Simulation summary

Formula	Space group	Method	E_f [eV atom⁻¹]
hexagonal TmRu3B2	P6/mmm	DFT-r2SCAN	-0.5
cubic LuRu	Pm-3m	DFT-r2SCAN	-0.4
rhombohedral CaZr4S8	R-3m	r2SCAN+rVV10	-1.9
TlHgSe	P21/c	DFT-r2SCAN	-0.3